[HSE06-D3(BJ)//r2SCAN+rVV10 with a CCSD(T) cluster correction] α-cristobalite SiO2(101) with 4.9 single silanols per nm², reaction O-SiH(NMe2)2* + NH2 → O-Si(NMe2)2* + NH3 (hydrogen abstraction by a radical; following O-H* + SiH(NMe2)3 → O-SiH(NMe2)2* + HNMe2; the grafted Si is bonded to one O of the surface), 1.63 nm² cell (remark: not checked against measurements; depends by tenths of an eV on whether the radical is hydrogen-bonded; depends on whether the radical takes a hydrogen bond): barrier height ΔE‡ referenced to the adsorbed reactant state = 0.20 eV, transition state energy E_TS referenced to the non-interacting reactants = -0.07 eV, reverse barrier from the adsorbed products = 1.03 eV, effective barrier with desorption included (largest climb from any state to a later one along the reaction path) = 0.55 eV
[rev-vdW-DF2//r2SCAN+rVV10] otherwise H-covered Si(001)-2×1, reaction Si3H8(g) → Si2H5* + SiH3* (dissociative adsorption; Si2H5 goes to the Ge atom and SiH3 to the Si atom) at the two atoms of one dimer (bare Si and bare Ge), 2.36 nm² cell (remark: r2SCAN+rVV10 missed its lab check on barriers): forward reaction barrier from the adsorbed state = 0.37 eV, relative energy of the transition state (zero = separated reactants) = -0.21 eV, reverse reaction barrier = 2.08 eV, overall reaction barrier, maximum energy rise from any state to a subsequent state = 0.37 eV
[ωB97M-V//r2SCAN+rVV10] β-Si3N4(0001) with 6.0 OH and 6.0 NH per nm², reaction O-H* + Mo(C6H6)2 → O-Mo(C6H6)(C6H6·H)*, 1.50 nm² cell (remark: r2SCAN+rVV10 missed its lab check on barriers; a lower path may exist; the slab has a lower form): transition-state energy relative to the adsorbed state = 1.73 eV
[HSE06-D3(BJ)//r2SCAN+rVV10] Si(111) with one F on each top Si atom, etch step (*Si)SiF3 + HF(g) → *SiH + SiF4(g) (HF breaking the last Si-Si back bond; once the site has reacted with 2 F2), 1.15 nm² supercell (remark: r2SCAN+rVV10 missed its lab check on barriers; a lower path may exist; an adsorbed atom starts beneath the surface): intrinsic barrier from the adsorbed state = 1.67 eV, apparent activation barrier relative to the separated reactants = 1.52 eV, reverse barrier from the adsorbed products = 3.67 eV, overall activation energy with desorption included, taken as the largest climb from any state to a later one = 1.67 eV